dashkovaite (magnesium formate dihydrate) / r2SCAN+rVV10 / formation energy per atom: -1.32 eV atom⁻¹
AgCrTiS4 [P2/m] / r²SCAN / formation energy per atom: -1.05 eV atom⁻¹